Formula & Symmetry & Method & Bulk modulus [GPa] \\
\hline
Zr2Ir3Al2 & #166 & PET-OMat-S (machine-learned potential) & 167 \\
Sn4PbGeS2Te4 & #8 & PET-OMat-S (machine-learned potential) & 27 \\
YAuTe2 & R-3m & PET-OMat-S (machine-learned potential) & 35 \\
Ta2W2Cu & I4/mmm & EAM (force field) & 185 \\
Sr6Pb2SO & #225 & SOGGA11 & 29 \\
Cd6Se4TeS & #8 & PET-OMat-S (machine-learned potential) & 44 \\
Ag3InGa2O6 & C2/m & MACE-MPA-0 (machine-learned potential) & 122 \\
Y2HfN3 & #164 & DFT (PBEsol) & 206 \\
TlLiCu2Br4 & #23 & PET-OMAD-S (machine-learned potential) & 15 \\
W2IrRh5 & Amm2 & PET-OMat-S (machine-learned potential) & 303 \\
BeAg2SnTe4 & #121 & PET-OMat-S (machine-learned potential) & 41 \\
AgCuAl4 & #156 & DFT (PBEsol) & 99 \\
Hf5ZrRh4Cu2 & #139 & PET-MAD-S 1.6 (machine-learned potential) & 141 \\
Pb2SnS2Se & P3m1 & PET-OMat-S (machine-learned potential) & 42 \\
La4CuAu2Ge & #25 & DFT (PBEsol) & 65 \\
GaAl2As3 & #31 & DFT (PBEsol) & 71 \\
NaTlSe2 & R-3m & DFT (PBEsol) & 37 \\
CaMgSb & #139 & DFT (PBEsol) & 46 \\
HfZr3C & #221 & r2SCAN meta-GGA & 134 \\
NiAg2 & #139 & BEEF-vdW & 98 \\
Mg2HgZnTe4 & #121 & MACE-MPA-0 (machine-learned potential) & 37 \\
TaWGeSi3 & #99 & HSE06 hybrid DFT & 207 \\
TiRuPtAl & P4mm & r2SCAN meta-GGA & 218 \\
K6O2S & #162 & SevenNet-l3i5 (machine-learned potential) & 24 \\